Al3GeIrSnY3 in #174, uniaxial strain ∥ [11-20]: +0.75% by DFT (PBEsol) -> density of states within about 0.2 eV of the Fermi level 0.260 states/eV per atom, energy relative to the unstrained cell 0.460 meV/atom, uniaxial stress, positive in tension 0.971 GPa
C4Mn3 in #71, lattice fixed to that of Mn3B4 by DFT (PBEsol) -> net magnetic moment 0.44 μB per atom
ordered Ti5Ta0.5Nb0.5 in #12, ε_biax = +2.4% in the (001) plane by DFT (PBEsol) -> calculated band gap 0.00 eV
TiPtS2Se2 in P-3m1, -0.75% biaxial strain in the (11-20) plane by rVV10 -> volume 21.0 Å³ per atom
Al2C3Zr5 in #166 by HSEsol -> volume 16.1 Å³ per atom
MgPbSSe in #187, ε_biax = -0.8% in the (0001) plane by GW (G0W0@PBE) -> calculated band gap 0.89 eV
ordered Hf0.8Ti0.2SSe in #156 by DFT-LDA (remark: doubtful: the gap is so narrow that the bands may be crossed or inverted) -> calculated band gap 0.07 eV
YLuAl2O6 in P-3m1 by r2SCAN meta-GGA -> hole mass (harmonic mean over directions) 1.275 m_e
WRe2S2Se2Te2 in P3m1 by optB88-vdW -> density of states within about 0.4 eV of the Fermi level 0.543 states/eV per atom
TaPd in Pm-3m by HISS (remark: without LO-TO splitting) -> highest zone-center phonon frequency 96 cm⁻¹
AlSCl in P21/m by PBEsol+D3 -> calculated band gap 3.38 eV
Cl6SnZn in #148, ε_biax = -1.5% in the (0001) plane by HSE06 hybrid DFT -> calculated band gap 3.23 eV
BaCrS2 in P4/nmm, +3% biaxial strain in the (001) plane by DFT-LDA -> energy relative to the unstrained cell 17.78 meV/atom, mean in-plane stress, positive in tension 4.437 GPa
BO2SeY in #36, uniaxial strain ∥ [010]: +2.4% by SG4 (remark: doubtful) -> hole mass (harmonic mean over directions) 0.663 m_e
HfLaO6P in #149, lattice fixed to that of LaHfSbO6 by DFT-LDA -> calculated band gap 2.55 eV
ZnHg3P8 in C2/m by HSE06+D3(BJ) -> density of states within about 0.4 eV of the Fermi level 0.135 states/eV per atom
B6Bi3PSb2 in #156 by r2SCAN meta-GGA -> volume 18.3 Å³ per atom
Ge2Pt2Y in #139 by DFT (PBEsol) -> density of states within about 0.4 eV of the Fermi level 0.555 states/eV per atom, highest zone-centre vibration of the computed cell 278.4 cm⁻¹
Ni2SbZr in #194 by HSE12 -> density of states within about 0.2 eV of the Fermi level 0.409 states/eV per atom
Bi2Po3 in #166 by HSE06+D3(BJ) -> calculated band gap 0.00 eV
gallium antimonide in #205 by DFT (PBEsol) -> volume 26.0 Å³ per atom
AsPd2Te3 in #164 by PET-OMat-S (machine-learned potential) (remark: without LO-TO splitting) -> highest zone-center phonon frequency 191 cm⁻¹
Bi3AlO in Pm-3m by MACE-MPA-0 (machine-learned potential) -> lowest optical phonon at the zone centre (negative if imaginary) -67.90 cm⁻¹
CdF4Pb in #123, under 20 GPa pressure by HSE06+BSE -> binding energy of the lowest direct exciton 0.526 eV, energy of the lowest bright exciton 4.853 eV, refractive index at 589 nm with excitons 1.914
AgCuZnGeTe4 in I-4 by SevenNet-0 (machine-learned potential) -> bulk modulus 45 GPa
Cd3ZnS4 in R-3m, at 12 GPa by SCAN -> volume 17.2 Å³ per atom
C12H16CdN2S8 in #12, ε_biax = +0.8% in the (010) plane by DSH -> calculated smallest direct gap 3.659 eV
Pb3Cl4Br2 in P-3m1 by HSE06 hybrid DFT -> lattice constant a 5.012 Å, lattice constant c 12.61 Å, density 5.591 g/cm³, mean distance to the nearest neighbour 3.022 Å
C4F6 in #166 by DFT-LDA -> calculated band gap 5.39 eV
As4Hf2Pd4Ti in #6 by DFT (PBEsol) -> formation energy -0.81 eV per atom
Al2Ga3InN6 in #21, ε_biax = -3% in the (001) plane by r2SCAN meta-GGA -> lattice constant a 4.402 Å, lattice constant b 13.20 Å, lattice constant c 4.680 Å, density 5.642 g/cm³, mean distance to the nearest neighbour 1.916 Å, shortest distance from N to its first shell of neighbours 1.881 Å
Ni3ZnAg2Cu9 in Cm by HISS -> calculated band gap 0.00 eV